| Crystal | Space group | Case | experimental value | Method | Remark | Electron affinity [eV] |
|---|---|---|---|---|---|---|
| ZrGeTe4(110) slab | Cmc2_1, no. 36 | 11.5 Å thick layer | - | LDA | - | 4.51 |
| ScGe2SbS5 | P3m1, no. 156 | sheet, layer count 1 | - | r²SCAN | doubtful | 5.59 |
| CuPt-ordered GaP0.5As0.5(11-20) slab | - | 7.8 Å thick layer | - | PBEsol+D3 | - | 4.15 |
| sodium thiophosphate | - | (001) film, with a thickness of about 14 Å, orientation given in the ordered crystal's own axes | - | WC | - | 3.35 |
| bismuth(III) phosphate(001) slab | Cmcm, no. 63 | 14.4 Å thick layer | - | PBEsol | - | 3.51 |
| SnSi5(010) slab | Imm2, no. 44 | film thickness: 17.8 Å, termination: H | - | PBEsol | - | 3.83 |
| HgK2O2(100) slab | I4/mmm, no. 139 | 7.8 Å thick layer | - | PBEsol | - | 1.46 |
| beta-cristobalite silicon dioxide(110) slab | I-42d, no. 122 | 10.7 Å thick layer | SiO2 (phase not stated): electron affinity 0.9 eV | r²SCAN | - | 4.30 |
| HfSiO4 | I-4m2 | (100) surface, 5.6 Å film | - | PBE | - | 2.66 |
| Cd2BaSb2(10-11) slab | P-3m1, no. 164 | 7.3 Å thick layer | - | PBEsol | - | 3.20 |
| calcium fluoride | - | (111) film, thickness ≈ 13 Å, H substituted for the outermost F | - | PBE | - | 1.40 |
| Al2PAs | R3m | (11-20) surface, 7.9 Å film | - | PBE | - | 4.36 |
| ordered Sn0.25Si0.75(100) slab | Pmn2_1, no. 31 | film thickness: 8.1 Å, termination: H | - | rVV10 | - | 3.64 |
| BaSeS3(100) slab | P2_1/m, no. 11 | 16.3 Å thick layer | - | PBEsol+D3(BJ) | - | 3.70 |
| calcium sulphate(110) slab | F-43m, no. 216 | 6.0 Å thick layer | - | PBE0@PBE | - | 1.54 |
| LiSi2N3(110) slab | Cmc2_1, no. 36 | 4.6 Å thick layer | - | PBEsol | - | 1.99 |
| ordered Hf0.5Zr0.5O2(100) slab | Cmmm, no. 65 | 10.3 Å thick layer | - | LDA | - | 4.84 |
| Ag2KAsO4(100) slab | I-42m, no. 121 | 11.8 Å thick layer | - | r2SCAN+D4 | - | 4.49 |
| rock-salt CsCl | Fm-3m | (110) surface, 22.5 Å film | - | WC | - | 0.59 |
| GeTe | - | neutral Te-on-Ge antisite in a sheet, 36-atom cell | - | HSE06 | - | 3.73 |
| ordered Si0.5Ge0.5(001) slab | Pmma, no. 51 | film thickness: 16.6 Å, termination: H | - | LDA | - | 4.01 |
| tetragonal hafnia(100) slab | - | 8.9 Å thick layer | HfO2 (phase not stated): electron affinity 2.5 eV | LDA | - | 2.28 |
| ZrSeTe | R3m, no. 160 | sheet, 2 ML | - | PBE+D3(BJ) | doubtful | 5.21 |
| gallium sesquisulfide(100) slab | Imm2, no. 44 | 12.6 Å thick layer | - | LDA | - | 4.33 |